gaseous W(CO)(PH3), name: carbonyl(phosphine)tungsten; G0W0@ωB97X-D3(BJ)//ωB97X-D3(BJ) (remark: not checked against measurements); binding energy of occupied level 13 (counted from the highest, with levels of like energy grouped) 13.9 eV; binding energy of occupied level 14 (counted from the highest, with levels of like energy grouped) 14.1 eV; binding energy of occupied level 15 (counted from the highest, with levels of like energy grouped) 14.5 eV; binding energy of occupied level 16 (counted from the highest, with levels of like energy grouped) 14.5 eV; binding energy of occupied level 17 (counted from the highest, with levels of like energy grouped) 16.9 eV; binding energy of occupied level 18 (counted from the highest, with levels of like energy grouped) 21.3 eV
gaseous SiEt(NMe2), name: (dimethylamido)(ethyl)silicon; G0W0@ωB97X-D3(BJ)//ωB97X-D3(BJ) (remark: not checked against measurements); binding energy of occupied level 13 (counted from the highest, with levels of like energy grouped) 20.1 eV; binding energy of occupied level 14 (counted from the highest, with levels of like energy grouped) 20.9 eV; binding energy of occupied level 15 (counted from the highest, with levels of like energy grouped) 23.1 eV; binding energy of occupied level 16 (counted from the highest, with levels of like energy grouped) 23.9 eV; binding energy of occupied level 17 (counted from the highest, with levels of like energy grouped) 27.9 eV
gaseous BCl(OiPr), name: chloro(isopropoxo)boron; G0W0@ωB97X-D3(BJ)//ωB97X-D3(BJ) (remark: not checked against measurements); binding energy of occupied level 13 (counted from the highest, with levels of like energy grouped) 15.7 eV; binding energy of occupied level 14 (counted from the highest, with levels of like energy grouped) 16.3 eV; binding energy of occupied level 15 (counted from the highest, with levels of like energy grouped) 18.4 eV; binding energy of occupied level 16 (counted from the highest, with levels of like energy grouped) 20.5 eV; binding energy of occupied level 17 (counted from the highest, with levels of like energy grouped) 23.1 eV; binding energy of occupied level 18 (counted from the highest, with levels of like energy grouped) 25.4 eV
gaseous RuF3Cl, name: chlorotrifluororuthenium; G0W0@ωB97X-D3(BJ)//ωB97X-D3(BJ) (remark: not checked against measurements; a ground state's spin is unsure); binding energy of occupied level 13 (counted from the highest, with levels of like energy grouped) 15.3 eV; binding energy of occupied level 14 (counted from the highest, with levels of like energy grouped) 15.7 eV; binding energy of occupied level 15 (counted from the highest, with levels of like energy grouped) 15.9 eV; binding energy of occupied level 16 (counted from the highest, with levels of like energy grouped) 16.3 eV; binding energy of occupied level 17 (counted from the highest, with levels of like energy grouped) 16.5 eV; binding energy of occupied level 18 (counted from the highest, with levels of like energy grouped) 17.1 eV
gaseous PtMe3, name: trimethylplatinum; G0W0@ωB97X-D3(BJ)//ωB97X-D3(BJ) (remark: not checked against measurements); binding energy of occupied level 13 (counted from the highest, with levels of like energy grouped) 13.8 eV; binding energy of occupied level 14 (counted from the highest, with levels of like energy grouped) 14.0 eV; binding energy of occupied level 15 (counted from the highest, with levels of like energy grouped) 14.6 eV; binding energy of occupied level 16 (counted from the highest, with levels of like energy grouped) 14.9 eV; binding energy of occupied level 17 (counted from the highest, with levels of like energy grouped) 21.7 eV; binding energy of occupied level 18 (counted from the highest, with levels of like energy grouped) 22.4 eV
gaseous Ru(NMe2), name: (dimethylamido)ruthenium; G0W0@ωB97X-D3(BJ)//ωB97X-D3(BJ) (remark: not checked against measurements); binding energy of occupied level 13 (counted from the highest, with levels of like energy grouped) 15.0 eV; binding energy of occupied level 14 (counted from the highest, with levels of like energy grouped) 15.3 eV; binding energy of occupied level 15 (counted from the highest, with levels of like energy grouped) 19.4 eV; binding energy of occupied level 16 (counted from the highest, with levels of like energy grouped) 22.4 eV; binding energy of occupied level 17 (counted from the highest, with levels of like energy grouped) 26.7 eV
gaseous GeF(dmamp), name: (1-dimethylamino-2-methyl-2-propoxo)fluorogermanium; G0W0@ωB97X-D3(BJ)//ωB97X-D3(BJ); binding energy of occupied level 13 (counted from the highest, with levels of like energy grouped) 14.4 eV; binding energy of occupied level 14 (counted from the highest, with levels of like energy grouped) 14.7 eV; binding energy of occupied level 15 (counted from the highest, with levels of like energy grouped) 15.0 eV; binding energy of occupied level 16 (counted from the highest, with levels of like energy grouped) 15.1 eV; binding energy of occupied level 17 (counted from the highest, with levels of like energy grouped) 15.5 eV; binding energy of occupied level 18 (counted from the highest, with levels of like energy grouped) 15.8 eV
gaseous AuMe3(PMe3), name: trimethyl(trimethylphosphine)gold; G0W0@ωB97X-D3(BJ)//ωB97X-D3(BJ) (remark: not checked against measurements); binding energy of occupied level 13 (counted from the highest, with levels of like energy grouped) 14.9 eV; binding energy of occupied level 14 (counted from the highest, with levels of like energy grouped) 15.6 eV; binding energy of occupied level 15 (counted from the highest, with levels of like energy grouped) 16.0 eV; binding energy of occupied level 16 (counted from the highest, with levels of like energy grouped) 18.6 eV; binding energy of occupied level 17 (counted from the highest, with levels of like energy grouped) 20.7 eV; binding energy of occupied level 18 (counted from the highest, with levels of like energy grouped) 21.3 eV
gaseous TiCl4(PMe3), name: tetrachloro(trimethylphosphine)titanium; G0W0@ωB97X-D3(BJ)//ωB97X-D3(BJ) (remark: not checked against measurements); binding energy of occupied level 13 (counted from the highest, with levels of like energy grouped) 18.6 eV; binding energy of occupied level 14 (counted from the highest, with levels of like energy grouped) 23.3 eV; binding energy of occupied level 15 (counted from the highest, with levels of like energy grouped) 23.8 eV; binding energy of occupied level 16 (counted from the highest, with levels of like energy grouped) 24.3 eV; binding energy of occupied level 17 (counted from the highest, with levels of like energy grouped) 24.7 eV; binding energy of occupied level 18 (counted from the highest, with levels of like energy grouped) 25.1 eV
gaseous Ni(EtCp)F, name: (ethylcyclopentadienyl)fluoronickel; G0W0@ωB97X-D3(BJ)//ωB97X-D3(BJ) (remark: not checked against measurements); binding energy of occupied level 13 (counted from the highest, with levels of like energy grouped) 12.4 eV; binding energy of occupied level 14 (counted from the highest, with levels of like energy grouped) 12.4 eV; binding energy of occupied level 15 (counted from the highest, with levels of like energy grouped) 12.5 eV; binding energy of occupied level 16 (counted from the highest, with levels of like energy grouped) 12.7 eV; binding energy of occupied level 17 (counted from the highest, with levels of like energy grouped) 12.9 eV; binding energy of occupied level 18 (counted from the highest, with levels of like energy grouped) 13.0 eV
gaseous MoO2Br, name: bromodioxomolybdenum; G0W0@ωB97X-D3(BJ)//ωB97X-D3(BJ) (remark: not checked against measurements); binding energy of occupied level 13 (counted from the highest, with levels of like energy grouped) 28.7 eV
gaseous V(NMe2)4, name: tetrakis(dimethylamido)vanadium; G0W0@ωB97X-D3(BJ)//ωB97X-D3(BJ) (remark: not checked against measurements); binding energy of occupied level 13 (counted from the highest, with levels of like energy grouped) 15.3 eV; binding energy of occupied level 14 (counted from the highest, with levels of like energy grouped) 15.3 eV; binding energy of occupied level 15 (counted from the highest, with levels of like energy grouped) 15.9 eV; binding energy of occupied level 16 (counted from the highest, with levels of like energy grouped) 19.5 eV; binding energy of occupied level 17 (counted from the highest, with levels of like energy grouped) 22.5 eV; binding energy of occupied level 18 (counted from the highest, with levels of like energy grouped) 26.8 eV
gaseous Fe(CO)3(OH2), name: aquatricarbonyliron; G0W0@ωB97X-D3(BJ)//ωB97X-D3(BJ) (remark: not checked against measurements); binding energy of occupied level 13 (counted from the highest, with levels of like energy grouped) 17.2 eV; binding energy of occupied level 14 (counted from the highest, with levels of like energy grouped) 18.1 eV; binding energy of occupied level 15 (counted from the highest, with levels of like energy grouped) 18.5 eV; binding energy of occupied level 16 (counted from the highest, with levels of like energy grouped) 21.0 eV; binding energy of occupied level 17 (counted from the highest, with levels of like energy grouped) 34.1 eV
gaseous HfCl3(OPh), name: trichloro(phenoxo)hafnium; G0W0@ωB97X-D3(BJ)//ωB97X-D3(BJ) (remark: not checked against measurements); binding energy of occupied level 13 (counted from the highest, with levels of like energy grouped) 14.7 eV; binding energy of occupied level 14 (counted from the highest, with levels of like energy grouped) 14.9 eV; binding energy of occupied level 15 (counted from the highest, with levels of like energy grouped) 15.4 eV; binding energy of occupied level 16 (counted from the highest, with levels of like energy grouped) 16.0 eV; binding energy of occupied level 17 (counted from the highest, with levels of like energy grouped) 16.8 eV; binding energy of occupied level 18 (counted from the highest, with levels of like energy grouped) 18.0 eV
gaseous NbO(OH)(OiPr)2, name: hydroxodiisopropoxooxoniobium; G0W0@ωB97X-D3(BJ)//ωB97X-D3(BJ) (remark: not checked against measurements); binding energy of occupied level 13 (counted from the highest, with levels of like energy grouped) 15.7 eV; binding energy of occupied level 14 (counted from the highest, with levels of like energy grouped) 16.4 eV; binding energy of occupied level 15 (counted from the highest, with levels of like energy grouped) 16.8 eV; binding energy of occupied level 16 (counted from the highest, with levels of like energy grouped) 19.4 eV; binding energy of occupied level 17 (counted from the highest, with levels of like energy grouped) 19.5 eV; binding energy of occupied level 18 (counted from the highest, with levels of like energy grouped) 22.6 eV
gaseous MoMeF3, name: trifluoro(methyl)molybdenum; G0W0@ωB97X-D3(BJ)//ωB97X-D3(BJ) (remark: not checked against measurements); binding energy of occupied level 13 (counted from the highest, with levels of like energy grouped) 36.8 eV
gaseous SiH2(OSiMe3), name: dihydrido(trimethylsiloxo)silicon; G0W0@ωB97X-D3(BJ)//ωB97X-D3(BJ) (remark: not checked against measurements); binding energy of occupied level 13 (counted from the highest, with levels of like energy grouped) 14.9 eV; binding energy of occupied level 14 (counted from the highest, with levels of like energy grouped) 15.6 eV; binding energy of occupied level 15 (counted from the highest, with levels of like energy grouped) 16.0 eV; binding energy of occupied level 16 (counted from the highest, with levels of like energy grouped) 18.5 eV; binding energy of occupied level 17 (counted from the highest, with levels of like energy grouped) 22.3 eV; binding energy of occupied level 18 (counted from the highest, with levels of like energy grouped) 23.1 eV